According to HSE06 with spin-orbit coupling, Ba2V2Te2O11 (space group P2_1/m, monoclinic) (structure from r2SCAN relaxation) has a computed band gap of 4.57 eV.

At the G0W0@r2SCAN level, CaTa2O6 (space group Pnma) (on the r2SCAN structure) shows a computed band gap of 5.55 eV. In the lab, CaTa2O6 (phase not stated) shows a band gap of 4.0 eV.